Calculated properties

cyclo[C(C)CHCHCHCH]* on Si-terminated HfSi(210) (b < c < a setting)
functional: optB88-vdW//rev-vdW-DF2
remark: the same calculation in rev-vdW-DF2 missed its lab check
formation energy relative to CH$_{4}$(g) and H$_{2}$(g): 6.45 eV

CH$_{3}$O* on CH$_{2}$CHCH$_{2}$-precovered Ir(211), 1.8 CH$_{2}$CHCH$_{2}$ nm⁻², supercell area of 1.09 nm²
functional: rev-vdW-DF2
remark: this method missed its lab check on clean surfaces
formation energy w.r.t. CH$_{4}$(g) + H$_{2}$O(g) + H$_{2}$(g): 0.41 eV
ΔΔE_ads vs. clean surface (positive = weaker binding): 0.15 eV

H* on Si-terminated NiSi$_{2}$(111) with CH$_{3}$* preadsorbed at a coverage of 5.2 nm⁻², supercell area of 1.15 nm²
functional: RPBE//rev-vdW-DF2
remark: the same calculation in rev-vdW-DF2 missed its lab check on clean surfaces
formation energy referenced to gas-phase H$_{2}$: -0.16 eV
ΔΔE_ads vs. clean surface (positive = weaker binding): 0.06 eV

cyclo[CCHCHCHCH] adsorbed on Ru/Si-terminated CsCl-type RuSi(110) precovered with 14.4 Si per nm², supercell area of 0.97 nm²
functional: r²SCAN+rVV10//rev-vdW-DF2
remark: the same calculation in rev-vdW-DF2 missed its lab check on clean surfaces
formation energy relative to CH$_{4}$(g) and H$_{2}$(g): 6.57 eV
ΔΔE_ads vs. clean surface (positive = weaker binding): 0.15 eV

Si/Ti-terminated Ti$_{5}$Si$_{3}$(0001) with adsorbed SiClF$_{2}$
functional: r²SCAN+rVV10//rev-vdW-DF2
remark: the same calculation in rev-vdW-DF2 missed its lab check; run without spin, with rev-vdW-DF2's change with spin added; the program warned about an electronic state
formation energy relative to HF(g), SiH$_{4}$(g), HCl(g) and H$_{2}$(g): -5.61 eV

H interstitial near the amorphous Al$_{2}$O$_{3}$/monolayer MoS$_{2}$ interface, 6.5 Å into the amorphous Al2O3 from interface 1, bonded to 1 O at charge +1, bonded to 2 Al at charge -1, Fermi level at the VBM of monolayer MoS2, against H2 molecules
functional: HISS
remark: one site in one model; its depth differs with its charge; not checked against measurements
formation energy (q = -1): 2.84 eV

Ga_As near the Al$_{2}$O$_{3}$/cation-terminated In$_{0.5}$Ga$_{0.5}$As(001) interface, 0.7 Å into the In0.5Ga0.5As from interface 2, the lower cation-terminated (001) face of In0.5Ga0.5As against Al2O3, at a site bonded to 2 Ga + 2 In, Fermi level at the VBM of In0.5Ga0.5As, against α-Ga and grey As
functional: HISS
remark: one site in one model; includes a wider rearrangement of the stack; the defect moves or rebonds away from this site; not converged with the cell's size; a hybrid's energy for a metal is a doubtful reference; not checked against measurements
formation energy (q = +2): 0.10 eV
formation energy (q = +1): 0.93 eV

Hf(N(CH3)2)2CpN adsorbed on Hf/N-terminated HfN(100)
functional: r²SCAN+rVV10//rev-vdW-DF2
remark: the same calculation in rev-vdW-DF2 missed its lab check
formation energy relative to Hf(s), CH$_{4}$(g), NH$_{3}$(g) and H$_{2}$(g): 4.70 eV

zinc substituting for hafnium near the interface of amorphous HfO$_{2}$ on amorphous InGa$_{3}$Zn$_{2}$O$_{8}$, 1.7 Å into amorphous HfO$_{2}$ from interface 1, site bonded to 6 O, E$_{F}$ at the VBM of amorphous InGa$_{3}$Zn$_{2}$O$_{8}$, vs hcp Zn and hcp Hf
functional: HISS
remark: one site in one model; not converged with the cell's size; a hybrid's energy for a metal is a doubtful reference; not checked against measurements
formation energy (q = -1): 12.04 eV
formation energy (q = -2): 14.19 eV

Ru(cyclo[C(CH$_{2}$CH$_{2}$)CHCHCHCHCH]) adsorbed on the Ru(10$\bar{1}$5) surface pre-covered with O at 13.3 atoms per square nanometre, supercell area of 1.35 nm²
functional: RPBE//rev-vdW-DF2
remark: the same calculation in rev-vdW-DF2 missed its lab check on clean surfaces; the layer rearranges into a higher form than its reference, and a lower one may exist; the search may have missed a lower arrangement of the layer
E$_{form}$ (ref. Ru(s), CH$_{4}$(g), H$_{2}$(g)): 10.14 eV
ΔΔE_ads vs. clean surface (positive = weaker binding): 2.04 eV

In replacing P near the interface of Al$_{2}$O$_{3}$ on In-terminated InP(001), 4.7 Å into the InP from interface 2, the lower cation-terminated (001) face of InP against Al2O3, at a site bonded to 4 In, Fermi level at the VBM of InP, against tetragonal In and black P
functional: DFT-r2SCAN
remark: one site in one model; not checked against measurements
formation energy (q = +2): 2.09 eV
formation energy (q = +1): 2.27 eV
formation energy (q = 0): 2.57 eV
formation energy (q = -1): 3.31 eV
formation energy (q = -2): 4.48 eV

H adatom on Ni-terminated δ-Ni$_{2}$Si(100) (b < a < c setting) with 3.8 SiCl nm⁻² preadsorbed, supercell area of 1.05 nm²
functional: RPBE//rev-vdW-DF2
remark: the same calculation in rev-vdW-DF2 missed its lab check on clean surfaces
formation energy referenced to gas-phase H$_{2}$: -0.20 eV
ΔΔE_ads vs. clean surface (positive = weaker binding): -0.02 eV

Al(C2H5)(hfac) adsorbed on Al/Cu-terminated θ-CuAl2(101), hfac: hexafluoroacetylacetonate
functional: RPBE//rev-vdW-DF2
remark: the same calculation in rev-vdW-DF2 missed its lab check
formation energy referenced to solid Al and gas-phase CH$_{4}$, H$_{2}$O, HF and H$_{2}$: 11.17 eV

Al(CH$_{3}$)$_{2}$* on Al-terminated RuAl(100) precovered by CO* at 11.2 nm⁻², supercell area of 1.07 nm²
functional: r²SCAN+rVV10//rev-vdW-DF2
remark: the same calculation in rev-vdW-DF2 missed its lab check on clean surfaces; the layer rearranges into a higher form than its reference, and a lower one may exist; an adsorbed state may be short-lived
E$_{form}$ (ref. Al(s), CH$_{4}$(g), H$_{2}$(g)): 1.93 eV

atomic H adsorbed on Al-terminated Al3Ta(110) precovered with 15.8 Ta per nm², 1.4 nm² cell
functional: rev-vdW-DF2
remark: this method missed its lab check on clean surfaces
formation energy referenced to gas-phase H$_{2}$: -1.11 eV
ΔΔE_ads vs. clean surface (positive = weaker binding): -1.17 eV

atomic H adsorbed on Si-terminated IrSi(011) (axes b < a < c) precovered with 10.2 H per nm², 1.57 nm² cell
functional: rev-vdW-DF2
remark: this method missed its lab check on clean surfaces
formation energy referenced to gas-phase H$_{2}$: -0.21 eV
ΔΔE_ads vs. clean surface (positive = weaker binding): 0.15 eV

Sc(cyclo[CCHCHCHCH]) adsorbed on Al/Sc-terminated Al3Sc(111) precovered with 6.9 Sc per nm², supercell area of 1.16 nm²
functional: RPBE//rev-vdW-DF2
remark: the same calculation in rev-vdW-DF2 missed its lab check on clean surfaces
E$_{form}$ (ref. Sc(s), CH$_{4}$(g), H$_{2}$(g)): 4.79 eV
ΔΔE_ads vs. clean surface (positive = weaker binding): -0.71 eV

interstitial hydrogen near the interfaces of a Hf$_{0.5}$Zr$_{0.5}$O$_{2}$/SiO$_{2}$ bilayer dielectric on Si(001), 0.7 Å into the amorphous SiO2 from interface 2, the first interface of SiO2 with Hf0.5Zr0.5O2, bonded to 1 O at charge +1, bonded to 1 Hf + 1 Zr at charge -1, Fermi level at the VBM of Si, against H2 molecules
functional: DFT-HSE06
remark: one site in one model; not checked against measurements
formation energy (q = +1): -0.29 eV

H_i in the interfacial region of Al$_{2}$O$_{3}$ on Ge(001), 2.2 Å into the Ge from interface 2, the lower (001) face of Ge against Al2O3, bonded to 1 O at charge +1, bonded to 1 Ge at charge -1, Fermi level at the VBM of Ge, against H2 molecules
functional: DFT-r2SCAN
remark: one site in one model; its depth differs with its charge; not checked against measurements
formation energy (q = +1): -0.12 eV

O monovacancy near the interface of HfO$_{2}$-capped, Ga-terminated GaAs(001), 5.7 Å into the amorphous HfO2 from interface 2, the lower cation-terminated (001) face of GaAs against HfO2, at a site bonded to 3 Hf, Fermi level at the VBM of GaAs, against O2 molecules
functional: DFT-HSE06
remark: one site in one model; includes a wider rearrangement of the stack; the defect moves or rebonds away from this site; a lower structure may be missing; not checked against measurements
formation energy (q = +2): 1.40 eV

an interstitial O2 molecule in amorphous In-Ga-Zn oxide (In:Ga:Zn = 1:3:2), at a site beside a void where it rests at charge 0 as a triplet O2 molecule, with O bonded to no metal, and O bonded to no metal, Fermi level at the conduction band minimum, against O2 gas
functional: DFT-r2SCAN
remark: a learned potential made the glass; not checked against measurements, and a related check on crystals missed; without dispersion; one site in one model
defect formation energy, q = -1: -0.18 eV

V_Si near the Al$_{2}$O$_{3}$/4H-SiC(0001) interface, 5.9 Å into the 4H-SiC from interface 1, the Si face, (0001), of 4H-SiC against Al2O3, at a site bonded to 4 C, Fermi level at the VBM of 4H-SiC, against Si
functional: HISS
remark: one site in one model; not checked against measurements
formation energy (q = -1): 10.04 eV
formation energy (q = -2): 12.86 eV
formation energy (q = -3): 15.98 eV
formation energy (q = -4): 19.61 eV

interstitial F in amorphous In-Zn-O with an In/Zn atomic ratio of 2/1, site where it relaxes to a fluoride ion in charge state -1, d(F–Zn) = 1.95, 2.47 Å, d(F–In) = 2.30 Å, E$_{F}$ = E$_{CBM}$, μ_F = ½E(F$_{2}$)
functional: DFT-r2SCAN
remark: a learned potential made the glass; not checked against measurements; one site in one model; includes a lasting rearrangement of the glass
defect formation energy, q = -1: -3.02 eV

H interstitial near the amorphous HfO$_{2}$/monolayer MoS$_{2}$ interface, 0.5 Å into the amorphous HfO2 from interface 2, bonded to 1 O at charge +1, bonded to 1 Hf at charge -1, Fermi level at the VBM of monolayer MoS2, against H2 molecules
functional: r²SCAN+rVV10
remark: one site in one model; not checked against measurements
formation energy (q = +1): -2.27 eV
formation energy (q = -1): 2.99 eV